Calculated properties

gas-phase negative ion formation via e⁻ + AlCl2Br → AlCl2⁻ + Br was studied in r²SCAN-D4//ωB97X-D3(BJ) (remark: not checked against measurements), where its thermochemical threshold energy at 0 K equals 2.10 eV.
Within ωB97M(2)//PBE0-D3(BJ), the gas-phase reaction Lu(NEtMe)3 → Lu(NEtMe)2 + NEtMe (remark: not checked against measurements) is found to have a bond dissociation enthalpy at 298 K of 346.2 kJ/mol.
Within r²SCAN ΔSCF on r²SCAN+rVV10 geometries, a surface Si atom (bonded to 4 Co and 2 Si, and to O of the adsorbate; 1.3 Å below the adsorbate-free surface's top heavy atom; one of 2 alike) beside reacted O2 (split into 2 × O (on Si)) on bare CoSi2(111), ending in a Si-Co-Si trilayer (coverage 0.91 per nm²) (remark: its lab check passed, but had no case like this; other products may be lower) is found to have a core-level Si 2p3/2 binding energy (from the Fermi level, calibrated to one measured line) of 100.10 eV, a core-level Si 2p3/2 binding-energy shift (relative to the substrate's own line) of 0.71 eV, an initial-state part of the Si 2p3/2 shift (relative to the substrate's own line) of 0.51 eV and a final-state (screening) part of the Si 2p3/2 shift (relative to the substrate's own line) of 0.20 eV.
An In atom (bonded to 5 O and 1 H; to 6 O without the defect; 2.02 Å from the defect) at an O vacancy holding one H (charge +1; as H on metal; the missing O was bonded to 3 In; nearest metals In at 2.0 Å, In at 2.0 Å, In at 2.2 Å, Ga at 3.5 Å and Zn at 3.7 Å) in a-In–Ga–Zn–O with cation ratio In:Ga:Zn = 3:1:2 was studied in r2SCAN (remark: not checked against measurements; a learned potential made the glass; without the cell's charged background, about 0.2 eV higher per unit of positive charge; with the core hole its sign may differ), where its initial-state In 1s binding-energy shift (relative to its element's mean in the defect-free film) equals 0.52 eV and its initial-state In 1s binding-energy shift (relative to the same atom without the defect) equals 0.74 eV.
Slip by 1/2[11-1] on (112) in TiAl3 (I4/mmm) (between atomic planes 2.29 Å apart) was studied in r2SCAN (remark: not checked against measurements), where its unstable stacking fault energy (relaxed only along the normal) equals 1594 mJ/m², its fraction of the slip at the energy's maximum (relaxed only along the normal) equals 0.67 and its greatest restoring stress (relaxed only along the normal) equals 15.80 GPa.
Si impurity in hexagonal NbN (P-6m2) (chemical-potential range limited by precipitation of the pure elements or by vacancies forming spontaneously, without other compounds as competing phases) was studied in r2SCAN (remark: this method missed its lab check), where its equilibrium activation energy of diffusion by Nb vacancies, from its most stable site (Nb-rich) equals 6.91 eV, its equilibrium activation energy of diffusion by N vacancies, from its most stable site (Nb-rich) equals 5.34 eV, its equilibrium activation energy of diffusion by Nb vacancies, from its most stable site (N-rich) equals 2.99 eV and its equilibrium activation energy of diffusion by N vacancies, from its most stable site (N-rich) equals 12.05 eV.
tetragonal KRh2As2 (I4/mmm) (cell and coordinates from the r²SCAN meta-GGA) was studied in r2SCAN, where its ballistic conductance per area (across the (001) plane) equals 0.100 ×10¹⁵ S/m², its ballistic conductance per area (across the (100) plane) equals 0.374 ×10¹⁵ S/m², its ballistic conductance per area (across the (110) plane) equals 0.362 ×10¹⁵ S/m², its ballistic conductance per area (across the (101) plane) equals 0.360 ×10¹⁵ S/m² and its ballistic conductance per area (across the (111) plane) equals 0.356 ×10¹⁵ S/m².
Within PBEsol at r²SCAN's lattice, the Li_i–O_i pair in diamond cubic Si (charge +1, Cs symmetry, local vibrational mode: the highest of 4) is found to have a harmonic wavenumber (64-site cell, one k-point) of 1016 cm-1.
gaseous AuCl(NH3) (name: amminechlorogold) was studied in B2GP-PLYP-D3(BJ)//ωB97X-D3(BJ) (remark: not checked against measurements), where its vertical ionization energy equals 9.18 eV, its adiabatic ionization energy equals 9.11 eV, its vertical electron affinity equals 0.37 eV, its adiabatic electron affinity (the anion is in loosely held pieces) equals 0.37 eV and its anion vertical detachment energy (the anion is in loosely held pieces) equals 2.62 eV.
Ga on Si's site next to S on O's site in alpha-quartz SiO2 (P3221) (charge +1, atom: O with 1 S at 1.65 Å and 1 Si at 1.70 Å, 1.6 Å from the defect) was studied in r2SCAN, where its Bader charge of O (ground state) equals -1.33 e and its change in the Bader charge of O (from the perfect crystal) equals 0.30 e.
A Zn atom (bonded to 4 O; 2.72 Å from the defect) at interstitial H (charge -1; as H on metal; nearest metals Ga at 1.6 Å, Zn at 2.1 Å, Ga at 2.6 Å, Zn at 2.7 Å and Ga at 3.1 Å) in a-In–Ga–Zn–O with cation ratio In:Ga:Zn = 1:1:2 was studied in r2SCAN (remark: such values missed their lab check; a learned potential made the glass; usually not the lowest form at this charge), where its quadrupole coupling C_Q of ⁶⁷Zn equals 23.6 MHz and its field-gradient asymmetry η equals 0.28.
an isolated pair of neutral F and In atoms (lowest electronic state found, head-on collision, by centre-of-mass energy) was studied in scalar-relativistic PBE0 (remark: not checked against measurements), where its distance of closest approach (at 1 eV) equals 1.472 Å, its distance of closest approach (at 3 eV) equals 1.427 Å, its distance of closest approach (at 10 eV) equals 1.321 Å, its distance of closest approach (at 30 eV) equals 1.162 Å, its distance of closest approach (at 100 eV) equals 0.923 Å and its distance of closest approach (at 300 eV) equals 0.693 Å.
Within rev-vdW-DF2//r²SCAN+rVV10, the etch step NF3(g) → 3 F (each on 1 Zr) + N (on 1 N and 2 Zr) (NF3 breaking its N-F bond) on bare ZrN(100) (1.36 nm² cell) (remark: not checked against measurements) is found to have a reaction energy (from the separated reactants to the product) of -11.94 eV.
an isolated neutral La–Ta atom pair (b = 0 trajectory on the lowest electronic state found, as a function of relative translational energy) was studied in scalar-relativistic r²SCAN (remark: not checked against measurements), where its distance of closest approach (at 1000 eV) equals 0.753 Å and its distance of closest approach (at 3000 eV) equals 0.557 Å.
Within RPBE on PBEsol geometries, substitutional Ag (Pt site) at the 1/2⟨110⟩ dislocation of 60° character in cubic Pt (Fm-3m) (1/2⟨110⟩(111) slip system, dislocation line along ⟨110⟩, one defect every 8.3 Å along the dislocation) (remark: the same calculation in r2SCAN missed its lab check in other metals) is found to have a binding energy to the dislocation (positive if they attract) of 0.24 eV.
wurtzite AlN with Sr on 12.5% of the cation sites and Sn on 12.5% of the cation sites (stress-free, one quasi-random Al36Sr6Sn6N48 cell) was studied in LDA (remark: the same calculation in HSE06 missed its lab check), where its calculated band gap (counting any defect levels) equals 0.85 eV.
Within rev-vdW-DF2, an adlayer of atomic N on Si-terminated IrSi(011) (axes b < a < c) (1.57 nm² cell) (remark: the surface itself rearranges; lies above a mixture of thinner and denser layers in rev-vdW-DF2) is found to have a work function (2.5 per nm²) of 5.24 eV, a mean Bader charge per adsorbate (2.5 per nm²) of -1.66 e, a work function (5.1 per nm²) of 5.47 eV and a mean Bader charge per adsorbate (5.1 per nm²) of -1.54 e.
an extra Ir atom in amorphous HfO2 (charge +1, mean over cells) was studied in r2SCAN (remark: a learned potential made the glass), where its Bader charge of Ir (at the transition state of migration) equals 0.47 e, its net spin moment (at the transition state of migration) equals 0 μB, its distance from Ir to its nearest atom (at the transition state of migration) equals 1.99 Å and its strain energy of the glass (at the transition state of migration) equals 3.55 eV.
polar orthorhombic (Pca21) ZrO2 with Sc on 6.25% of the cation sites and compensating vacancies on 1.56% of the O sites ((111) film at +1% biaxial strain, one quasi-random Zr30Sc2O63 cell) was studied in r²SCAN+rVV10 (remark: not checked against measurements), where its lattice constant a equals 5.281 Å, its lattice constant b equals 5.075 Å and its lattice constant c equals 5.116 Å.
dissociative electron ionisation of an isolated CoS2 molecule into CoS⁺, atomic sulfur and 2 outgoing electrons was studied in ωB97M-V//ωB97X-D3(BJ) (remark: not checked against measurements; a ground state's spin is unsure), where its thermochemical threshold energy at 0 K equals 10.92 eV.
Within HSE06-D3//r²SCAN+rVV10, Pt(MeCp)Me3 adsorbed on β-Si3N4(0001) with 6.0 OH and 6.0 NH per nm² (molecular adsorbate, areal density 0.67 nm⁻²) (remark: not checked against measurements; the surface is metastable, as it has a lower form) is found to have an adsorption energy (negative if bound) of -0.72 eV.
Within PBE0-D3(BJ)//ωB97X-D3(BJ), the gas-phase dissociative electron attachment e⁻ + WCl5(OiPr) → WCl4(OiPr) + Cl⁻ (remark: not checked against measurements) is found to have a thermochemical threshold energy at 0 K of -1.16 eV.
Within RPBE ΔSCF on r²SCAN+rVV10 geometries, an O atom (bonded to 3 Al of the surface) of adsorbed atomic O on bare Al(111) surface (adsorption density 0.91 nm⁻²) (remark: not checked against measurements) is found to have a core-level O 1s binding-energy shift (relative to O bonded to 2 H in gaseous H2O, after adding the adsorbate-free surface's work function) of -5.10 eV.
Within transition-state theory on rev-vdW-DF2 with r²SCAN+rVV10's prefactor, an isolated Pt adatom on the bare TiN(100) surface (remark: the same calculation in r2SCAN+rVV10 missed its lab check on barriers; only a scale, as the barrier is under 3 kT) is found to have a rate per path of hopping in the easiest direction (25 °C) of 1.2e+11 s⁻¹, a rate per path of hopping in the easiest direction (100 °C) of 1.9e+11 s⁻¹, a rate per path of hopping in the easiest direction (250 °C) of 3.2e+11 s⁻¹ and a rate per path of hopping in the easiest direction (400 °C) of 4.2e+11 s⁻¹.